Computed values

SmB6O8[B(OH)3](OH)5 (space group P-1) by r2SCAN+rVV10 -> bulk over shear modulus 1.71, longitudinal sound speed 5.07 km/s, transverse sound speed 2.91 km/s, mean sound speed 3.23 km/s, Debye temperature 463 K, minimum lattice thermal conductivity 1.4 W/(m K)
LaPdGeSi2 (space group I4mm) by r2SCAN meta-GGA (remark: metallic, and in good metals electrons carry most of the heat) -> bulk over shear modulus 2.05, longitudinal sound speed 5.16 km/s, transverse sound speed 2.80 km/s, mean sound speed 3.13 km/s, Debye temperature 348 K, minimum lattice thermal conductivity 0.84 W/(m K)
post-aragonite BaCO3 by r2SCAN meta-GGA -> bulk over shear modulus 2.89, longitudinal sound speed 4.47 km/s, transverse sound speed 2.17 km/s, mean sound speed 2.44 km/s, Debye temperature 307 K, minimum lattice thermal conductivity 0.87 W/(m K)
Hf3Zr3AlSb2 (space group P-62m) by r2SCAN meta-GGA (remark: metallic, and in good metals electrons carry most of the heat) -> bulk over shear modulus 1.88, longitudinal sound speed 4.70 km/s, transverse sound speed 2.62 km/s, mean sound speed 2.92 km/s, Debye temperature 311 K, minimum lattice thermal conductivity 0.71 W/(m K)
Mg2Ir2In (space group Immm) by r2SCAN meta-GGA (remark: metallic, and in good metals electrons carry most of the heat) -> bulk over shear modulus 2.62, longitudinal sound speed 4.18 km/s, transverse sound speed 2.10 km/s, mean sound speed 2.36 km/s, Debye temperature 267 K, minimum lattice thermal conductivity 0.68 W/(m K)
Sc5HfNi6 (space group Immm) by r2SCAN meta-GGA (remark: metallic, and in good metals electrons carry most of the heat) -> bulk over shear modulus 2.46, longitudinal sound speed 5.31 km/s, transverse sound speed 2.72 km/s, mean sound speed 3.05 km/s, Debye temperature 363 K, minimum lattice thermal conductivity 0.96 W/(m K)
LaYSc4 (space group Cmcm) by r2SCAN meta-GGA (remark: metallic, and in good metals electrons carry most of the heat) -> bulk over shear modulus 1.43, longitudinal sound speed 4.58 km/s, transverse sound speed 2.75 km/s, mean sound speed 3.05 km/s, Debye temperature 299 K, minimum lattice thermal conductivity 0.61 W/(m K)
Cu3AlTe4 (space group I-42m) by r2SCAN+rVV10 (remark: metallic, and in good metals electrons carry most of the heat) -> bulk over shear modulus 4.45, longitudinal sound speed 3.70 km/s, transverse sound speed 1.54 km/s, mean sound speed 1.74 km/s, Debye temperature 175 K, minimum lattice thermal conductivity 0.43 W/(m K)
MgMoRh2 (space group P4/mmm) by r2SCAN meta-GGA (remark: metallic, and in good metals electrons carry most of the heat) -> bulk over shear modulus 1.83, longitudinal sound speed 5.77 km/s, transverse sound speed 3.25 km/s, mean sound speed 3.61 km/s, Debye temperature 440 K, minimum lattice thermal conductivity 1.1 W/(m K)
C12H19N3O2 (space group P-1) by r2SCAN+rVV10 -> bulk over shear modulus 1.67, longitudinal sound speed 4.01 km/s, transverse sound speed 2.31 km/s, mean sound speed 2.57 km/s, Debye temperature 381 K, minimum lattice thermal conductivity 1.2 W/(m K)
Y2ZrCo2 (space group Immm) by r2SCAN meta-GGA (remark: metallic, and in good metals electrons carry most of the heat) -> bulk over shear modulus 2.30, longitudinal sound speed 4.37 km/s, transverse sound speed 2.30 km/s, mean sound speed 2.57 km/s, Debye temperature 278 K, minimum lattice thermal conductivity 0.66 W/(m K)
MgTi2O5 (space group Cmc2_1) by r2SCAN meta-GGA -> bulk over shear modulus 2.31, longitudinal sound speed 8.71 km/s, transverse sound speed 4.56 km/s, mean sound speed 5.10 km/s, Debye temperature 676 K, minimum lattice thermal conductivity 2.0 W/(m K)
Zr2Mn2C3 (space group C2/m) by r2SCAN meta-GGA (remark: metallic, and in good metals electrons carry most of the heat) -> bulk over shear modulus 1.22, longitudinal sound speed 7.11 km/s, transverse sound speed 4.46 km/s, mean sound speed 4.91 km/s, Debye temperature 633 K, minimum lattice thermal conductivity 1.7 W/(m K)
Ca11Fe2N10 (space group Cm) by r2SCAN meta-GGA -> bulk over shear modulus 1.92, longitudinal sound speed 5.88 km/s, transverse sound speed 3.26 km/s, mean sound speed 3.63 km/s, Debye temperature 417 K, minimum lattice thermal conductivity 1.0 W/(m K)
HfCoP (space group Pnma) by r2SCAN meta-GGA (remark: metallic, and in good metals electrons carry most of the heat) -> bulk over shear modulus 1.67, longitudinal sound speed 5.97 km/s, transverse sound speed 3.44 km/s, mean sound speed 3.82 km/s, Debye temperature 479 K, minimum lattice thermal conductivity 1.3 W/(m K)
CaNi2Al3 (space group Cmcm) by r2SCAN meta-GGA (remark: metallic, and in good metals electrons carry most of the heat) -> bulk over shear modulus 1.92, longitudinal sound speed 6.22 km/s, transverse sound speed 3.45 km/s, mean sound speed 3.84 km/s, Debye temperature 449 K, minimum lattice thermal conductivity 1.1 W/(m K)